Computed values

At the r2SCAN+rVV10 level, BBO [#41] shows a mass per unit volume of 3.82 g/cc, an energy above the lowest-energy combination of other phases of 37 meV atom⁻¹ and a cohesive energy Ec of 6.66 eV atom⁻¹. As measured, BaB2O4 (β, R3c) has a density of 3.85 g/cm³ (calculated from X-ray cell, X-ray diffraction).
According to r²SCAN, LaF3 [P63/mmc] (no spin) has a mass per unit volume of 5.93 g/cc and a cohesive energy Ec of 6.12 eV atom⁻¹. Experimentally, LaF3 (P-3c1) has a density of 5.962 g/cm³ (single crystal, 208 K) and a cohesive energy of 6.13 eV per atom (heats of formation).
At the r²SCAN level, Li7CaCo10Al12 [Amm2] shows a mass per unit volume of 3.81 g/cc, a cohesive energy Ec of 3.79 eV atom⁻¹ and a density of states at the Fermi level of 0.372 per eV per atom.
According to r2SCAN+U, ZnB2O4 [I-4] (no spin) has a mass per unit volume of 4.32 g/cc. Measurements on ZnB2O4 (phase not stated) find a density of 4.2 g/cm³ (single crystal).
At the r²SCAN level, Re35Cu [P-6m2] (no spin) shows a mass per unit volume of 20.77 g/cc, a cohesive energy Ec of 7.42 eV atom⁻¹ and a density of states at the Fermi level of 0.754 per eV per atom.
At the r2SCAN+rVV10 level, Yb2GeS4 [#62] shows a mass per unit volume of 5.37 g/cc and a cohesive energy Ec of 4.58 eV atom⁻¹.
At the HSE level, strontium beryllium manganese fluoride (Sr7BeMn16F48) [#8] shows a mass per unit volume of 3.62 g/cc and an energy above the lowest-energy combination of other phases of 53 meV atom⁻¹.
According to r²SCAN, SrZrO3 [Pnma] has a mass per unit volume of 5.43 g/cc, an energy above the lowest-energy combination of other phases of -38 meV atom⁻¹ and a cohesive energy Ec of 6.79 eV atom⁻¹. As measured, it has a density of 5.45 g/cm³.
At the r²SCAN level, CuZn19SnGe19N40 [#1] shows a mass per unit volume of 6.10 g/cc, an energy above the lowest-energy combination of other phases of 29 meV atom⁻¹ and a cohesive energy Ec of 4.05 eV atom⁻¹.
According to r²SCAN, Ca4P2S [#65] has a mass per unit volume of 2.11 g/cc, an energy above the lowest-energy combination of other phases of 183 meV atom⁻¹, a cohesive energy Ec of 4.05 eV atom⁻¹ and a density of states at the Fermi level of 0.10 per eV per atom.
According to r2SCAN+U, ilmenite-type manganese metagermanate [#148] has a mass per unit volume of 5.57 g/cc and an energy above the lowest-energy combination of other phases of -11 meV atom⁻¹. Experiment gives MnGeO3 (orthopyroxene, Pbca) a density of 4.777 g/cm³ (calculated from lattice constants, X-ray diffraction).
According to r²SCAN, TiGeSb [Pnma] has a mass per unit volume of 7.06 g/cc, an energy above the lowest-energy combination of other phases of 43 meV atom⁻¹, a cohesive energy Ec of 4.10 eV atom⁻¹ and a density of states at the Fermi level of 0.52 per eV per atom.
According to r²SCAN, Hf4Zr2SiN8 [#139] has a mass per unit volume of 9.67 g/cc, an energy above the lowest-energy combination of other phases of 158 meV atom⁻¹, a cohesive energy Ec of 7.00 eV atom⁻¹ and a density of states at the Fermi level of 0.20 per eV per atom.
At the r²SCAN level, Ga4As3N [#215] shows a mass per unit volume of 5.54 g/cc, an energy above the lowest-energy combination of other phases of 221 meV atom⁻¹, a cohesive energy Ec of 3.38 eV atom⁻¹ and a density of states at the Fermi level of 0.05 per eV per atom.
At the HSEsol level, Ag15Cd8ZnGe7BSe32 [#1] shows a mass per unit volume of 5.78 g/cc and an energy above the lowest-energy combination of other phases of 32 meV atom⁻¹.
At the r²SCAN level, cesium gold oxide (CsAuO) [#139] shows a mass per unit volume of 7.09 g/cc and a cohesive energy Ec of 3.26 eV atom⁻¹. In the lab, CsAuO (tetragonal, KAgO type, I-4) shows a density of 7.26 g/cm³ (directly measured density).
At the r²SCAN level, Zn2SnSiAs4 [#82] shows a mass per unit volume of 5.14 g/cc, an energy above the lowest-energy combination of other phases of 7 meV atom⁻¹ and a cohesive energy Ec of 3.06 eV atom⁻¹.
According to r2SCAN+U, NiGa2O4 [P21/m] has a mass per unit volume of 6.12 g/cc and an energy above the lowest-energy combination of other phases of 49 meV atom⁻¹.
According to r²SCAN, Pt10Au5B2 [P31m] has a mass per unit volume of 19.13 g/cc, an energy above the lowest-energy combination of other phases of 31 meV atom⁻¹, a cohesive energy Ec of 5.17 eV atom⁻¹ and a density of states at the Fermi level of 0.39 per eV per atom.
At the GGA-PBEsol level, rubidium titanium nitride (RbTi3N4) [#166] shows a mass per unit volume of 5.24 g/cc, an energy above the lowest-energy combination of other phases of 81 meV atom⁻¹ and a density of states at the Fermi level of 0.32 per eV per atom.
According to r²SCAN, scandium molybdenum nitride (Sc4Mo12N21) [#189] has a mass per unit volume of 7.06 g/cc, an energy above the lowest-energy combination of other phases of 45 meV atom⁻¹, a cohesive energy Ec of 5.92 eV atom⁻¹ and a density of states at the Fermi level of 0.11 per eV per atom.
According to r2SCAN+rVV10, Al6TcSi16SeO48 [#1] has a mass per unit volume of 2.95 g/cc, an energy above the lowest-energy combination of other phases of 118 meV atom⁻¹ and a cohesive energy Ec of 6.16 eV atom⁻¹.
According to r2SCAN+rVV10, Na2Ba2HgPo2Te [#166] has a mass per unit volume of 6.13 g/cc, an energy above the lowest-energy combination of other phases of 34 meV atom⁻¹ and a cohesive energy Ec of 3.17 eV atom⁻¹.
According to r2SCAN+rVV10, carbon dioxide [#64] has a mass per unit volume of 1.81 g/cc, an energy above the lowest-energy combination of other phases of 9 meV atom⁻¹ and a cohesive energy Ec of 5.84 eV atom⁻¹. Measurements on CO2 (solid, Pa-3) find a density of 1.568 g/cm³ (solid).
At the GGA-PBEsol level, RuPt2 intermetallic [#164] shows a mass per unit volume of 18.81 g/cc, an energy above the lowest-energy combination of other phases of 47 meV atom⁻¹ and a density of states at the Fermi level of 1.29 per eV per atom.
At the r²SCAN level, yttrium iridium hydride (YIrH6) [#166] shows a mass per unit volume of 7.13 g/cc, an energy above the lowest-energy combination of other phases of -43 meV atom⁻¹ and a cohesive energy Ec of 3.68 eV atom⁻¹.
According to r²SCAN, VBO4 [#14] has a mass per unit volume of 2.32 g/cc, an energy above the lowest-energy combination of other phases of 24 meV atom⁻¹ and a cohesive energy Ec of 6.19 eV atom⁻¹.
At the r2SCAN+rVV10 level, HoSbO4 [#2] shows a mass per unit volume of 7.95 g/cc and an energy above the lowest-energy combination of other phases of -90 meV atom⁻¹.
According to r2SCAN+rVV10, Bi3Se2S2 [#12] has a mass per unit volume of 6.87 g/cc, an energy above the lowest-energy combination of other phases of 134 meV atom⁻¹, a cohesive energy Ec of 3.03 eV atom⁻¹ and a density of states at the Fermi level of 0.39 per eV per atom.
At the r2SCAN+rVV10 level, Tl4ScIn3S8 [Cc] shows a mass per unit volume of 5.53 g/cc, an energy above the lowest-energy combination of other phases of 81 meV atom⁻¹ and a cohesive energy Ec of 3.74 eV atom⁻¹.
According to r²SCAN, samarium iron carbide (SmFeC2) [#38] has a mass per unit volume of 7.30 g/cc, an energy above the lowest-energy combination of other phases of 5 meV atom⁻¹ and a density of states at the Fermi level of 0.02 per eV per atom.
At the r²SCAN level, aluminum chromium tungsten oxide (Al2Cr2WO12) [#2] shows a mass per unit volume of 3.59 g/cc, an energy above the lowest-energy combination of other phases of 3 meV atom⁻¹ and a cohesive energy Ec of 5.64 eV atom⁻¹.